Computed values

Compound	Space group	System	Method	Electron work function [eV]
hafnium pentatelluride (HfTe5)	Cmcm	isolated sheet, 2 layers	PBE+D3(BJ)	4.40